Calculated properties

transition-state theory with Eckart tunneling on r2SCAN-D4//ωB97X-D3(BJ) run on gas-phase reaction SiH[N(CH3)2]3 + GeH4 → SiH2[N(CH3)2]2 + GeH3N(CH3)2 (remark: not checked against measurements) finished: log10 of the bimolecular rate constant in cm³/(molecule·s) at 100 °C (high-pressure limit) = -33.0, log10 of the bimolecular rate constant in cm³/(molecule·s) at 200 °C (high-pressure limit) = -29.1, log10 of the bimolecular rate constant in cm³/(molecule·s) at 300 °C (high-pressure limit) = -26.5, log10 of the bimolecular rate constant in cm³/(molecule·s) at 400 °C (high-pressure limit) = -24.6
transition-state theory with Eckart tunneling on CCSD(T)//ωB97X-D3(BJ) run on the gas-phase protolysis SiHF2N(CH3)2 + HF → SiF3N(CH3)2 + H2 (remark: the same calculation in ωB97M-V missed its lab check on rates) finished: log10 of the bimolecular rate constant in cm³/(molecule·s) at 100 °C (high-pressure limit) = -30.0, log10 of the bimolecular rate constant in cm³/(molecule·s) at 200 °C (high-pressure limit) = -26.6, log10 of the bimolecular rate constant in cm³/(molecule·s) at 300 °C (high-pressure limit) = -24.3, log10 of the bimolecular rate constant in cm³/(molecule·s) at 400 °C (high-pressure limit) = -22.7
transition-state theory with Eckart tunneling on PBE0-D3(BJ)//ωB97X-D3(BJ) run on gas-phase protolysis Ir(acac)(cod) + HCOOH → Ir(HCOO)(cod) + Hacac, Hacac: acetylacetone (enol), acac: acetylacetonate, cod: 1,5-cyclooctadiene (remark: the same calculation in ωB97M-V missed its lab check on rates) finished: log10 of the bimolecular rate constant in cm³/(molecule·s) at 100 °C (high-pressure limit) = -15.5, log10 of the bimolecular rate constant in cm³/(molecule·s) at 200 °C (high-pressure limit) = -14.7, log10 of the bimolecular rate constant in cm³/(molecule·s) at 300 °C (high-pressure limit) = -14.7, log10 of the bimolecular rate constant in cm³/(molecule·s) at 400 °C (high-pressure limit) = -14.7
transition-state theory with Eckart tunneling on ωB97M-V//ωB97X-D3(BJ) run on gas-phase silylation MoO2(acac)2 + SiHCl3 → MoO2(SiCl3)(acac) + Hacac, Hacac: acetylacetone (enol), acac: acetylacetonate (remark: not checked against measurements; a far lower saddle may exist; another path may be far faster) finished: log10 of the bimolecular rate constant in cm³/(molecule·s) at 100 °C (high-pressure limit) = -43.6, log10 of the bimolecular rate constant in cm³/(molecule·s) at 200 °C (high-pressure limit) = -37.8, log10 of the bimolecular rate constant in cm³/(molecule·s) at 300 °C (high-pressure limit) = -34.0, log10 of the bimolecular rate constant in cm³/(molecule·s) at 400 °C (high-pressure limit) = -31.3
transition-state theory with Eckart tunneling on PBE0-D3(BJ)//ωB97X-D3(BJ) run on gas-phase reaction TaCl5 + CH3SH → Ta(CH3S)Cl4 + HCl (remark: the same calculation in ωB97M-V missed its lab check on rates) finished: log10 of the bimolecular rate constant in cm³/(molecule·s) at 100 °C (high-pressure limit) = -15.9, log10 of the bimolecular rate constant in cm³/(molecule·s) at 200 °C (high-pressure limit) = -15.5, log10 of the bimolecular rate constant in cm³/(molecule·s) at 300 °C (high-pressure limit) = -15.2, log10 of the bimolecular rate constant in cm³/(molecule·s) at 400 °C (high-pressure limit) = -15.0
transition-state theory with Eckart tunneling on ωB97M-V//ωB97X-D3(BJ) run on the gas-phase protolysis ScCp2Cl + CH3OH → Sc(CH3O)CpCl + CpH (remark: this method missed its lab check on rates) finished: log10 of the bimolecular rate constant in cm³/(molecule·s) at 100 °C (high-pressure limit) = -19.9, log10 of the bimolecular rate constant in cm³/(molecule·s) at 200 °C (high-pressure limit) = -18.9, log10 of the bimolecular rate constant in cm³/(molecule·s) at 300 °C (high-pressure limit) = -18.2, log10 of the bimolecular rate constant in cm³/(molecule·s) at 400 °C (high-pressure limit) = -17.6
transition-state theory with Eckart tunneling on PBE0-D3(BJ)//ωB97X-D3(BJ) run on gas-phase reaction SiH(CH3)3 + PH3 → CH3SiH(CH3)PH2 + CH4 (remark: the same calculation in ωB97M-V missed its lab check on rates) finished: log10 of the bimolecular rate constant in cm³/(molecule·s) at 100 °C (high-pressure limit) = -48.8, log10 of the bimolecular rate constant in cm³/(molecule·s) at 200 °C (high-pressure limit) = -41.3, log10 of the bimolecular rate constant in cm³/(molecule·s) at 300 °C (high-pressure limit) = -36.4, log10 of the bimolecular rate constant in cm³/(molecule·s) at 400 °C (high-pressure limit) = -32.9
transition-state theory with Eckart tunneling on CCSD(T)//ωB97X-D3(BJ) run on gas-phase addition reaction of OsO4 with GeH4 giving OsO2(GeH3O)(OH) (remark: not checked against measurements; may be far slower at low pressure; its basis overbinds saddles with such heavy atoms, so the barrier is probably too low) finished: log10 of the bimolecular rate constant in cm³/(molecule·s) at 100 °C (high-pressure limit) = -21.7, log10 of the bimolecular rate constant in cm³/(molecule·s) at 200 °C (high-pressure limit) = -19.7, log10 of the bimolecular rate constant in cm³/(molecule·s) at 300 °C (high-pressure limit) = -18.4, log10 of the bimolecular rate constant in cm³/(molecule·s) at 400 °C (high-pressure limit) = -17.4
transition-state theory with Eckart tunneling on PBE0-D3(BJ)//ωB97X-D3(BJ) run on the gas-phase addition VOCl3 + HI → V(OH)Cl3I (remark: not checked against measurements; may be far slower at low pressure) finished: log10 of the bimolecular rate constant in cm³/(molecule·s) at 100 °C (high-pressure limit) = -25.2, log10 of the bimolecular rate constant in cm³/(molecule·s) at 200 °C (high-pressure limit) = -22.7, log10 of the bimolecular rate constant in cm³/(molecule·s) at 300 °C (high-pressure limit) = -21.1, log10 of the bimolecular rate constant in cm³/(molecule·s) at 400 °C (high-pressure limit) = -19.9
transition-state theory with Eckart tunneling on PBE0-D3(BJ)//ωB97X-D3(BJ) run on gas-phase protolysis MnCp2 + CH3SH → Mn(CH3S)Cp + CpH (remark: the same calculation in ωB97M-V missed its lab check on rates; a ground state's spin is unsure) finished: log10 of the bimolecular rate constant in cm³/(molecule·s) at 100 °C (high-pressure limit) = -14.6, log10 of the bimolecular rate constant in cm³/(molecule·s) at 200 °C (high-pressure limit) = -14.5, log10 of the bimolecular rate constant in cm³/(molecule·s) at 300 °C (high-pressure limit) = -14.4, log10 of the bimolecular rate constant in cm³/(molecule·s) at 400 °C (high-pressure limit) = -14.3
transition-state theory with Eckart tunneling on ωB97M-V//ωB97X-D3(BJ) run on gas-phase reaction PtF6 + HBr → PtBrF5 + HF (remark: this method missed its lab check on rates; in ωB97M-V at 300 °C it's limited by collisions, so only an upper bound; overstated, as the saddle lies below the reactants; strong spin-orbit coupling is left out) finished: log10 of the bimolecular rate constant in cm³/(molecule·s) at 100 °C (high-pressure limit) = -9.6, log10 of the bimolecular rate constant in cm³/(molecule·s) at 200 °C (high-pressure limit) = -9.5, log10 of the bimolecular rate constant in cm³/(molecule·s) at 300 °C (high-pressure limit) = -9.5, log10 of the bimolecular rate constant in cm³/(molecule·s) at 400 °C (high-pressure limit) = -9.4
transition-state theory with Eckart tunneling on PW6B95-D3(BJ)//ωB97X-D3(BJ) run on gas-phase ligand-exchange reaction Sb(N(CH3)2)3 + Al(CH3)3 → Sb(N(CH3)2)2(CH3) + Al(N(CH3)2)(CH3)2 (remark: not checked against measurements; overstated, as the saddle lies below the reactants) finished: log10 of the bimolecular rate constant in cm³/(molecule·s) at 100 °C (high-pressure limit) = -14.0, log10 of the bimolecular rate constant in cm³/(molecule·s) at 200 °C (high-pressure limit) = -14.4, log10 of the bimolecular rate constant in cm³/(molecule·s) at 300 °C (high-pressure limit) = -14.6, log10 of the bimolecular rate constant in cm³/(molecule·s) at 400 °C (high-pressure limit) = -14.7
transition-state theory with Eckart tunneling on CCSD(T)//ωB97X-D3(BJ) run on gas-phase reaction SiHClF2 + HF → SiHF3 + HCl (remark: the same calculation in ωB97M-V missed its lab check on rates) finished: log10 of the bimolecular rate constant in cm³/(molecule·s) at 100 °C (high-pressure limit) = -28.8, log10 of the bimolecular rate constant in cm³/(molecule·s) at 200 °C (high-pressure limit) = -25.5, log10 of the bimolecular rate constant in cm³/(molecule·s) at 300 °C (high-pressure limit) = -23.3, log10 of the bimolecular rate constant in cm³/(molecule·s) at 400 °C (high-pressure limit) = -21.8
transition-state theory with Eckart tunneling on ωB97M-V//ωB97X-D3(BJ) run on vapor-phase oxidative addition (OA) step IrCl3 + HI → IrHCl3I (remark: this method missed its lab check on rates; overstated, as the saddle lies below the reactants; may be far slower at low pressure; strong spin-orbit coupling is left out) finished: log10 of the bimolecular rate constant in cm³/(molecule·s) at 100 °C (high-pressure limit) = -9.7, log10 of the bimolecular rate constant in cm³/(molecule·s) at 200 °C (high-pressure limit) = -10.1, log10 of the bimolecular rate constant in cm³/(molecule·s) at 300 °C (high-pressure limit) = -10.5, log10 of the bimolecular rate constant in cm³/(molecule·s) at 400 °C (high-pressure limit) = -10.8
transition-state theory with Eckart tunneling on r2SCAN-D4//ωB97X-D3(BJ) run on gas-phase conversion of (C5H5)Ni(allyl) to (C5H5)NiH by SiH(CH3)3 with release of Si(CH2CHCH2)(CH3)3 (remark: not checked against measurements; part of the path wasn't followed, so the barrier may be higher; needs a change of spin, so may be far slower) finished: log10 k (k in cm³ molecule⁻¹ s⁻¹, 100 °C, singlet path, high-pressure limit) = -31.8, log10 k (k in cm³ molecule⁻¹ s⁻¹, 200 °C, singlet path, high-pressure limit) = -28.3, log10 k (k in cm³ molecule⁻¹ s⁻¹, 300 °C, singlet path, high-pressure limit) = -26.0, log10 k (k in cm³ molecule⁻¹ s⁻¹, 400 °C, singlet path, high-pressure limit) = -24.3
transition-state theory with Eckart tunneling on ωB97M-V//ωB97X-D3(BJ) run on the gas-phase protolysis Rh(hfac)(CO)2 + HI → RhI(CO)2 + Hhfac, Hhfac: hexafluoroacetylacetone (enol), hfac: hexafluoroacetylacetonate (remark: this method missed its lab check on rates) finished: log10 of the bimolecular rate constant in cm³/(molecule·s) at 100 °C (high-pressure limit) = -21.6, log10 of the bimolecular rate constant in cm³/(molecule·s) at 200 °C (high-pressure limit) = -19.7, log10 of the bimolecular rate constant in cm³/(molecule·s) at 300 °C (high-pressure limit) = -18.5, log10 of the bimolecular rate constant in cm³/(molecule·s) at 400 °C (high-pressure limit) = -17.6
transition-state theory with Eckart tunneling on PBE0-D3(BJ)//ωB97X-D3(BJ) run on vapor-phase ligand metathesis of Sn(CH3)4 with Zn(C2H5)2 giving Sn(C2H5)(CH3)3 and Zn(C2H5)(CH3) (remark: not checked against measurements) finished: log10 of the bimolecular rate constant in cm³/(molecule·s) at 100 °C (high-pressure limit) = -33.6, log10 of the bimolecular rate constant in cm³/(molecule·s) at 200 °C (high-pressure limit) = -29.8, log10 of the bimolecular rate constant in cm³/(molecule·s) at 300 °C (high-pressure limit) = -27.2, log10 of the bimolecular rate constant in cm³/(molecule·s) at 400 °C (high-pressure limit) = -25.4
transition-state theory with Eckart tunneling on PW6B95-D3(BJ)//ωB97X-D3(BJ) run on the gas-phase abstraction Rh(EtCp)(chd) + CH3 → Rh(cyclo[CH2CHCHCHCHCH])(EtCp) + CH4, chd: 1,3-cyclohexadiene (remark: not checked against measurements) finished: log10 of the bimolecular rate constant in cm³/(molecule·s) at 100 °C (high-pressure limit) = -15.7, log10 of the bimolecular rate constant in cm³/(molecule·s) at 200 °C (high-pressure limit) = -15.2, log10 of the bimolecular rate constant in cm³/(molecule·s) at 300 °C (high-pressure limit) = -14.9, log10 of the bimolecular rate constant in cm³/(molecule·s) at 400 °C (high-pressure limit) = -14.6
transition-state theory with Eckart tunneling on PW6B95-D3(BJ)//ωB97X-D3(BJ) run on vapor-phase oxidative addition Rh(Me-amd)(CO)2 + N2H4 ⟶ Rh(Me-amd)(NH2)2(CO)2, Me-amd: N,N'-dimethylacetamidinate (remark: the same calculation in ωB97M-V missed its lab check on rates; spin-contaminated; may be far slower at low pressure) finished: log10 of the bimolecular rate constant in cm³/(molecule·s) at 100 °C (high-pressure limit) = -43.9, log10 of the bimolecular rate constant in cm³/(molecule·s) at 200 °C (high-pressure limit) = -37.8, log10 of the bimolecular rate constant in cm³/(molecule·s) at 300 °C (high-pressure limit) = -33.8, log10 of the bimolecular rate constant in cm³/(molecule·s) at 400 °C (high-pressure limit) = -30.9
transition-state theory with Eckart tunneling on ωB97M-V//ωB97X-D3(BJ) run on the gas-phase reaction H2O + SiCl(OSiH3)3 → HCl + Si(OH)(OSiH3)3, second reactant: a molecular model of a chloride; surface modeled: silica (remark: not checked against measurements) finished: log10 of the bimolecular rate constant in cm³/(molecule·s) at 100 °C (high-pressure limit) = -24.7, log10 of the bimolecular rate constant in cm³/(molecule·s) at 200 °C (high-pressure limit) = -22.5, log10 of the bimolecular rate constant in cm³/(molecule·s) at 300 °C (high-pressure limit) = -21.0, log10 of the bimolecular rate constant in cm³/(molecule·s) at 400 °C (high-pressure limit) = -19.9
transition-state theory with Eckart tunneling on r2SCAN-D4//ωB97X-D3(BJ) run on gas-phase reaction Hf(CH3O)(MeCp)2(CH3) + SiH3OSiOSiH3 → Hf(Si(CH3)(OSiH3)2)(CH3O)(MeCp)2, second reactant: a molecular model of a twofold Si, which is a silylene; surface modeled: silica (remark: not checked against measurements; overstated, as the saddle lies below the reactants) finished: log10 of the bimolecular rate constant in cm³/(molecule·s) at 100 °C (high-pressure limit) = -16.3, log10 of the bimolecular rate constant in cm³/(molecule·s) at 200 °C (high-pressure limit) = -16.4, log10 of the bimolecular rate constant in cm³/(molecule·s) at 300 °C (high-pressure limit) = -16.4, log10 of the bimolecular rate constant in cm³/(molecule·s) at 400 °C (high-pressure limit) = -16.5
transition-state theory with Eckart tunneling on r2SCAN-D4//ωB97X-D3(BJ) run on the gas-phase ligand exchange Rh(CH2CHCH2)(CO)2 + GeH4 → RhH(CO)2 + GeH3CH2CHCH2 (remark: not checked against measurements) finished: log10 of the bimolecular rate constant in cm³/(molecule·s) at 100 °C (high-pressure limit) = -26.1, log10 of the bimolecular rate constant in cm³/(molecule·s) at 200 °C (high-pressure limit) = -21.9, log10 of the bimolecular rate constant in cm³/(molecule·s) at 300 °C (high-pressure limit) = -19.5, log10 of the bimolecular rate constant in cm³/(molecule·s) at 400 °C (high-pressure limit) = -18.5
transition-state theory with Eckart tunneling on PBE0-D3(BJ)//ωB97X-D3(BJ) run on the gas-phase ligand exchange Nb((CH3)3CN)(N(CH3)2)3 + SiH2I2 → Nb((CH3)3CN)(N(CH3)2)2I + SiH2IN(CH3)2 (remark: not checked against measurements; overstated, as the saddle lies below the reactants) finished: log10 of the bimolecular rate constant in cm³/(molecule·s) at 100 °C (high-pressure limit) = -11.4, log10 of the bimolecular rate constant in cm³/(molecule·s) at 200 °C (high-pressure limit) = -12.6, log10 of the bimolecular rate constant in cm³/(molecule·s) at 300 °C (high-pressure limit) = -13.4, log10 of the bimolecular rate constant in cm³/(molecule·s) at 400 °C (high-pressure limit) = -13.9
transition-state theory with Eckart tunneling on r2SCAN-D4//ωB97X-D3(BJ) run on the gas-phase protolysis SiCl3I + HI → SiCl2I2 + HCl (remark: the same calculation in ωB97M-V missed its lab check on rates) finished: log10 of the bimolecular rate constant in cm³/(molecule·s) at 100 °C (high-pressure limit) = -35.8, log10 of the bimolecular rate constant in cm³/(molecule·s) at 200 °C (high-pressure limit) = -31.0, log10 of the bimolecular rate constant in cm³/(molecule·s) at 300 °C (high-pressure limit) = -27.9, log10 of the bimolecular rate constant in cm³/(molecule·s) at 400 °C (high-pressure limit) = -25.6
transition-state theory with Eckart tunneling on r2SCAN-D4//ωB97X-D3(BJ) (ωB97X-V for some structures) run on the gas-phase protolysis Ru(CH3)Cp(CO)2 + HCOOH → Ru(HCOO)(CH3)(CO)2 + CpH (remark: the same calculation in ωB97M-V missed its lab check on rates; part of the path wasn't followed, so the barrier may be higher) finished: log10 of the bimolecular rate constant in cm³/(molecule·s) at 100 °C (high-pressure limit) = -30.9, log10 of the bimolecular rate constant in cm³/(molecule·s) at 200 °C (high-pressure limit) = -27.5, log10 of the bimolecular rate constant in cm³/(molecule·s) at 300 °C (high-pressure limit) = -25.3, log10 of the bimolecular rate constant in cm³/(molecule·s) at 400 °C (high-pressure limit) = -23.7
transition-state theory with Eckart tunneling on PBE0-D3(BJ)//ωB97X-D3(BJ) run on gas-phase formation of Ti(SiHCl2)Cl3 and CH4 from Ti(CH3)Cl3 and SiH2Cl2 by silylation (remark: not checked against measurements) finished: log10 of the bimolecular rate constant in cm³/(molecule·s) at 100 °C (high-pressure limit) = -27.9, log10 of the bimolecular rate constant in cm³/(molecule·s) at 200 °C (high-pressure limit) = -25.3, log10 of the bimolecular rate constant in cm³/(molecule·s) at 300 °C (high-pressure limit) = -23.5, log10 of the bimolecular rate constant in cm³/(molecule·s) at 400 °C (high-pressure limit) = -22.3
transition-state theory with Eckart tunneling on PBE0-D3(BJ)//ωB97X-D3(BJ) run on the gas-phase abstraction Ru(cymene)(chd) + OH → Ru(cyclo[CH2CHCHCHCHCH])(cymene) + H2O, chd: 1,3-cyclohexadiene, cymene: p-cymene (remark: not checked against measurements; overstated, as the saddle lies below the reactants) finished: log10 of the bimolecular rate constant in cm³/(molecule·s) at 100 °C (high-pressure limit) = -10.8, log10 of the bimolecular rate constant in cm³/(molecule·s) at 200 °C (high-pressure limit) = -11.2, log10 of the bimolecular rate constant in cm³/(molecule·s) at 300 °C (high-pressure limit) = -11.5, log10 of the bimolecular rate constant in cm³/(molecule·s) at 400 °C (high-pressure limit) = -11.7
transition-state theory with Eckart tunneling on ωB97M-V//ωB97X-D3(BJ) run on vapor-phase ligand metathesis of SiH2I2 with BCl3 giving SiHClI2 and BHCl2 (remark: not checked against measurements) finished: log10 of the bimolecular rate constant in cm³/(molecule·s) at 100 °C (high-pressure limit) = -28.3, log10 of the bimolecular rate constant in cm³/(molecule·s) at 200 °C (high-pressure limit) = -25.5, log10 of the bimolecular rate constant in cm³/(molecule·s) at 300 °C (high-pressure limit) = -23.7, log10 of the bimolecular rate constant in cm³/(molecule·s) at 400 °C (high-pressure limit) = -22.4
transition-state theory with Eckart tunneling on r2SCAN-D4//ωB97X-D3(BJ) run on Pt(CH3)2(cod) + SiHCl3 → Pt(SiCl3)(CH3)(cod) + CH4 (silylation, gas phase), cod: 1,5-cyclooctadiene (remark: not checked against measurements) finished: log10 of the bimolecular rate constant in cm³/(molecule·s) at 100 °C (high-pressure limit) = -24.6, log10 of the bimolecular rate constant in cm³/(molecule·s) at 200 °C (high-pressure limit) = -22.8, log10 of the bimolecular rate constant in cm³/(molecule·s) at 300 °C (high-pressure limit) = -21.6, log10 of the bimolecular rate constant in cm³/(molecule·s) at 400 °C (high-pressure limit) = -20.8
transition-state theory with Eckart tunneling on PBE0-D3(BJ)//ωB97X-D3(BJ) (ωB97X-V for some structures) run on gas-phase ligand exchange Ru(acac)2(CO)2 + Al(CH3)3 → Ru(acac)(CH3)(CO)2 + Al(acac)(CH3)2, acac: acetylacetonate (remark: not checked against measurements) finished: log10 of the bimolecular rate constant in cm³/(molecule·s) at 100 °C (high-pressure limit) = -19.3, log10 of the bimolecular rate constant in cm³/(molecule·s) at 200 °C (high-pressure limit) = -18.5, log10 of the bimolecular rate constant in cm³/(molecule·s) at 300 °C (high-pressure limit) = -17.9, log10 of the bimolecular rate constant in cm³/(molecule·s) at 400 °C (high-pressure limit) = -17.5
transition-state theory with Eckart tunneling on ωB97M-V//ωB97X-D3(BJ) run on vapor-phase ligand metathesis of SiH(CH3)3 with SiH4 giving SiH2(CH3)2 and SiH3CH3 (remark: not checked against measurements) finished: log10 of the bimolecular rate constant in cm³/(molecule·s) at 100 °C (high-pressure limit) = -54.3, log10 of the bimolecular rate constant in cm³/(molecule·s) at 200 °C (high-pressure limit) = -45.7, log10 of the bimolecular rate constant in cm³/(molecule·s) at 300 °C (high-pressure limit) = -40.0, log10 of the bimolecular rate constant in cm³/(molecule·s) at 400 °C (high-pressure limit) = -36.1
transition-state theory with Eckart tunneling on r2SCAN-D4//ωB97X-D3(BJ) run on gas-phase abstraction Mo((CH3)3CN)2Cl2 + OH → Mo(CH3C(CH2)(CH3)N)((CH3)3CN)Cl2 + H2O (remark: not checked against measurements) finished: log10 of the bimolecular rate constant in cm³/(molecule·s) at 100 °C (high-pressure limit) = -9.5, log10 of the bimolecular rate constant in cm³/(molecule·s) at 200 °C (high-pressure limit) = -10.0, log10 of the bimolecular rate constant in cm³/(molecule·s) at 300 °C (high-pressure limit) = -10.4, log10 of the bimolecular rate constant in cm³/(molecule·s) at 400 °C (high-pressure limit) = -10.8